First-principles data

At the HSE06 level, an interstitial Tc atom in c-silicon (charge -1, spin 1, about Td symmetry, nucleus: Si with 4 Si at 2.31 to 2.36 Å, 4.77 Å from the atom with the most spin, mean of 4 alike) (remark: sensitive to the k-mesh) shows an atomic spin population (Voronoi partitioning) of 0.009 electrons, an atomic s spin population ρ_s (PAW sphere) of -0.002 electrons, a PAW-sphere p spin population of the atom of -0.005 electrons and a d-projected spin magnetization within the atom's PAW sphere of 0.004 electrons.
According to HSE06, a defect pair of a C-on-Si antisite and a missing Si atom in 4H-silicon carbide (P6_3mc) (4H polytype, charge -2, spin 1, on the hexagonal site of Si and the quasi-cubic site of Si, about C1 symmetry, nucleus: Si with 4 C at 1.87 to 1.91 Å, 1.89 Å from the atom with the most spin, mean of 2 alike) has an atomic spin population (Voronoi partitioning) of 0.007 electrons, an atomic s spin population ρ_s (PAW sphere) of -0.004 electrons, a PAW-sphere p spin population of the atom of -0.009 electrons and a d-projected spin magnetization within the atom's PAW sphere of 0.010 electrons.
At the r²SCAN on HSE06 geometries level, a defect pair of a N dopant on an O site and a Si dopant on a Hf site in monoclinic hafnia (charge 0, spin 1/2, on the O site with 4 Hf at a mean 2.20 Å, about C1 symmetry, nucleus: Hf with 6 O at 2.03 to 2.23 Å and 1 N at 2.44 Å, 2.44 Å from the atom with the most spin) (remark: this charge is never the stable one) shows an atomic spin population (Voronoi partitioning) of 0.004 electrons.